First-principles data

MnPd4In [P21/m] by r2SCAN → cell volume per atom 16 A^3/atom